Calculated properties

Calculations on the reaction H₂* → 2 H* on Cl-precovered (8.6 nm⁻²), Al/Sc-terminated Al₃Sc(111) (simulation cell of 1.16 nm² in the surface plane) with rev-vdW-DF2 yield a breaking H–H bond length in the transition state of 1.15 Å, a ν‡ (magnitude of the imaginary frequency, fixed slab) of 1203 cm-1, a net adsorbate charge at the transition state from Bader analysis of -0.72 e and a zero-point energy correction to the forward activation energy of -0.02 eV.
Calculations on a surface In atom (bonded to 5 O, and to S of the adsorbate; 0.8 Å below the adsorbate-free surface's top heavy atom; one of 2 alike) beside reacted H2S (split into SH (on In) and H (on O)) on In₂O₃(111) (bixbyite, clean surface) (coverage 0.56 × 10¹⁴ cm⁻²) with HSE06 ΔSCF on r2SCAN+rVV10 geometries (remark: its lab check passed, but had no case like this; its calibration, in a metal, may not carry over; other products may be lower) yield an In 3d5/2 core ionization energy (relative to the vacuum level of the surface with no adsorbate, calibrated using one experimental peak) of 449.49 eV.
With rev-vdW-DF2//r2SCAN+rVV10, we obtain for the etch step (*O)SiF3 + ClF3(g) → *OClF2 + SiF4(g) (ClF3 breaking the last Si-O back bond; once the site has reacted with 2 HF) on α-cristobalite SiO₂(101) surface with a coverage of 4.9 F/nm² (periodic slab with a lateral area of 1.63 nm²) (remark: not checked against measurements) an energy change on adsorption of the intact reactant (negative if bound) of -0.44 eV and an energy of reaction for the most favourable site examined, with reactants and products at infinite separation of -0.66 eV.
Calculations on gaseous AlMeCl2 (name: dichloro(methyl)aluminium) with binary-encounter-Bethe (BEB) theory on G0W0 levels//ωB97X-D3(BJ) (remark: this method missed its lab check) yield a maximum of the total ionization cross section σ_ion(E) for electron collisions of 12.7 Å².
With r2SCAN+rVV10, we obtain for Si- and Sn-codoped o-ZrO₂ (Pca2₁), Si at 3.12% and Sn at 3.12% of the cation sublattice (fully relaxed, one Zr₃₀SiSnO₆₄ SQS, uniform shift-across (SA) switching path through Pbcm, O passing through the cation planes) a mean anion displacement between the two polarization states, relative to the cations of 0.838 Å and a path-averaged effective charge of an anion of -2.02 e.
With r2SCAN, we obtain for substitutional B on a Si site at the C54 TiSi₂(001)/N-terminated wurtzite AlN(0001̄) coincidence interface (Si-site substitutional, d = 3.8 Å from the interface plane, solute density 1 per 0.79 nm², commensurate at 4:9 surface cells, rotated through 0.1°, AlN lattice strained by 2.5% and 1.9%, axes labelled so a < b < c) (remark: not checked against measurements; an idealized interface, with no sites tried inside the AlN; a lower, rearranged form isn't counted; the solute relaxes over 1 Å off that site) an energy change on moving the solute from a substitutional site in bulk TiSi₂ to the segregation site of -1.18 eV.
With r2SCAN+rVV10, we obtain for a surface F atom (bonded to Si, and to Hf of the adsorbate; 0.1 Å above the adsorbate-free surface's top heavy atom) beside intact adsorbed HfCp(NMe2)3 on F/Si(100)-(2×1) (1 ML, one F per dimer atom) (coverage 0.85 × 10¹⁴ cm⁻²) (remark: partly dissociated, with a bond stretched by over 18%; at best metastable, as a reacted form is lower) a bond distance R(F–Si) of 1.91 Å and a bond length between surface F and adsorbate Hf of 2.28 Å.
With rev-vdW-DF2 with HSE06 band edges, we obtain for a substitutional N impurity at the Sb site in ordered AlSb₀.₅As₀.₅ (No. 115) (chemically ordered alloy, elemental reservoirs (Δμi = 0 for all species)) (remark: not checked against measurements) a defect formation energy at mid-gap of -0.88 eV and a most stable charge state with the Fermi level at midgap of 0.00 e.
With HISS, we obtain for interstitial O near the interface of SiO2 on the polar faces of 4H-SiC (model 3) (0.3 Å into the 4H-SiC from interface 1, the Si face, (0001), of 4H-SiC against SiO2, bonded to 2 Si at charge 0, bonded to 2 Si at charge -2) (remark: one site in one model; the defect moves or rebonds away from this site; its depth differs with its charge; the same calculation in HSE06 missed its lab check) an effective U for charge state -1 of -0.52 eV.
With r2SCAN, we obtain for silicon substituting for cobalt at the coincidence interface of B20-structure CoSi(001) with ruthenium (0001) (substituting on the most compressed Co site, one antisite atom per 0.96 nm², matched at 5:15 surface cells, rotated by 11.6°, Ru strained by 2.5% and -1.4%) (remark: not checked against measurements; an idealized interface, with no sites tried inside the Ru; r2SCAN probably overstates its magnetism; the host has moments that may be an artifact; the interface was relaxed in a higher electronic state) an energy change on moving the solute from a substitutional site in bulk CoSi to the segregation site of -0.44 eV.
Calculations on a substitutional Hg impurity at the Si site in β-Si₃N₄ (No. 176) (charge -3, spin 1/2, about Cs symmetry, nucleus: Hg with 3 N at 2.21 to 2.42 Å, part of the defect and with the most spin) with PBEsol on HSE06 geometries (remark: this charge is never the stable one; the isotropic part lacks core polarization) yield an A_iso(¹⁹⁹Hg) of 18795 MHz and an anisotropic ¹⁹⁹Hg hyperfine constant b (A∥ = a + 2b) of 115 MHz.
Calculations on cation-deficient wurtzite Zn₀.₆₇Mg₀.₃₃O with 2.08% of cation sites vacant to compensate Si on 2.08% of cation sites (0 GPa, one Zn₃₀Mg₁₆SiO₄₈ quasirandom supercell, spatially uniform +P to −P switching through P6_3/mmc) with r2SCAN (remark: not checked against measurements) yield a ferroelectric switching barrier of 52.2 meV per formula unit, an E_reversed − E_initial (dopants fixed in place) of 1.0 meV per formula unit and a spontaneous polarisation along c, taken as half the switched charge of 81.7 μC cm⁻².
With r2SCAN on HSE06 geometries, we obtain for C on P's site next to Cd on In's site in zinc-blende InP (F-43m) (charge -1, spin 1/2, about C3v symmetry, nucleus: P with 4 In at 2.55 to 2.61 Å, 3.93 Å from the atom with the most spin, mean of 3 alike) (remark: the isotropic part lacks core polarization) an isotropic component of the phosphorus-31 hyperfine tensor of 47.6 MHz and a ³¹P dipolar HFC A_dip (A∥ = A_iso + 2A_dip) of 15.6 MHz.
With r2SCAN+rVV10, we obtain for one Ta atom on free-standing monolayer 1T-SnS2 with two S vacancies, one in each face and as close as they can be (at the transition state for passing through) a distance from the sheet's mid-plane of 1.28 Å and a site-projected moment of Ta (Hirshfeld scheme) of 0.29 μ_B.
Calculations on layered hexagonal phase of GaN with a chromium cation fraction of 8.33%, constrained to stay flat (zero external stress, random alloy modelled by one Ga₄₄Cr₄N₄₈ SQS) with HSE06 on r2SCAN+rVV10 geometries (remark: this method missed its lab check) yield a theoretical band gap (counting any defect levels) of 2.47 eV.
Calculations on vanadium (V, which isn't a vacancy) on Hf's site in HfSiO4 (I41/amd) with r2SCAN yield a d_min(V–O), q = -1 of 2.03 Å, an off-center distance of the V dopant, charge state -1 of 0.18 Å, a d_min(V–O), q = -2 of 2.12 Å and an off-center distance of the V dopant, charge state -2 of 0.30 Å.